With ωB97M-V//ωB97X-D3(BJ), we obtain for the reactant-side complex (gas-phase insertion, Pt(CH3)2(CO)2 + SiHCl → Pt(SiHClCH3)(CH3)(CO)2) (total electron spin 0) (remark: not checked against measurements) an enthalpy at 298 K relative to the separated reactants of -58.2 kJ/mol.

With ωB97M-V//ωB97X-D3(BJ), we obtain for the product complex of the gas-phase protolysis MoHCp(CO)3 + HCl → MoHCl(CO)3 + CpH (total electron spin 0) (remark: not checked against measurements) an enthalpy at 298 K relative to the separated reactants of 55.0 kJ/mol.

With PBE0-D3(BJ)//ωB97X-D3(BJ), we obtain for the product complex of the gas-phase abstraction Ru(EtCp)2 + F → Ru(cyclo[C(CHCH3)CHCHCHCH])(EtCp) + HF (doublet) (remark: not checked against measurements) an enthalpy at 298 K relative to the separated reactants of -220.2 kJ/mol.

With ωB97M-V//ωB97X-D3(BJ), we obtain for an intermediate of the gas-phase reaction Ru(C2H5)Cp(CO)2 + SiH3OH → Ru(OSiH3)Cp(CO)2 + C2H6 (singlet, in which the incoming O or N is bound to a CO's carbon; second reactant: a molecular model of a lone silanol, in its smallest model; surface modeled: silica) (remark: not checked against measurements) an enthalpy at 298 K relative to the separated reactants of 53.7 kJ/mol.

With r2SCAN-D4//ωB97X-D3(BJ), we obtain for the reactant-complex minimum on the gas-phase potential energy surface for the oxidative addition Pt(CH3)2(CO) + H2O → PtH(CH3)2(OH)(CO) (total electron spin 0) (remark: not checked against measurements) an enthalpy at 298 K relative to the separated reactants of -63.1 kJ/mol.

With r2SCAN-D4//ωB97X-D3(BJ) (ωB97X-V for some structures), we obtain for the reactant complex of the gas-phase ligand exchange Mo(C2H5)Cl3 + Zn(C2H5)2 → Mo(C2H5)2Cl2 + Zn(C2H5)Cl (triplet) (remark: not checked against measurements) an enthalpy at 298 K relative to the separated reactants of -31.8 kJ/mol.

Calculations on an intermediate of the gas-phase ligand exchange Co(CH2CHCH2)(CO)3 + SiCl4 → CoCl(CO)3 + SiCl3CH2CHCH2 (singlet, whose only reacting bonds are the old Co-C and the new Co-Cl) with PW6B95-D3(BJ)//ωB97X-D3(BJ) (remark: not checked against measurements) yield an enthalpy at 298 K relative to the separated reactants of 116.0 kJ/mol.

Calculations on the pre-reactive complex for the protonolysis reaction Sn(CH3O)3(CH3) + CH3OH → Sn(CH3O)4 + CH4 in the gas phase (total electron spin 0) with PBE0-D3(BJ)//ωB97X-D3(BJ) (remark: not checked against measurements) yield an enthalpy at 298 K relative to the separated reactants of -38.3 kJ/mol.

Calculations on the reactant-complex minimum on the gas-phase potential energy surface for the protolysis Ga(CH3)3 + (CH3)2NNH2 → Ga(CH3N(CH3)NH)(CH3)2 + CH4 (total electron spin 0) with PBE0-D3(BJ)//ωB97X-D3(BJ) (remark: not checked against measurements) yield an enthalpy at 298 K relative to the separated reactants of -81.3 kJ/mol.

Calculations on the pre-reactive complex for the protonolysis reaction Hf(CH3O)3(NH2) + NH3 → Hf(CH3O)2(NH2)2 + CH3OH in the gas phase (total electron spin 0) with PW6B95-D3(BJ)//ωB97X-D3(BJ) (remark: not checked against measurements) yield an enthalpy at 298 K relative to the separated reactants of -52.9 kJ/mol.

Calculations on the product complex (PC) for the ligand exchange MoOF4(g) + TiCl4(g) → MoOClF3(g) + TiCl3F(g) (total electron spin 0) with ωB97M-V//ωB97X-D3(BJ) (remark: not checked against measurements) yield an enthalpy at 298 K relative to the separated reactants of -44.4 kJ/mol.

With r2SCAN-D4//ωB97X-D3(BJ), we obtain for the reactant complex of the gas-phase ligand exchange Pt(CH3)3Cp + AlCl3 → Pt(CH3)3Cl + AlCpCl2 (total electron spin 0) (remark: not checked against measurements) an enthalpy at 298 K relative to the separated reactants of -71.6 kJ/mol.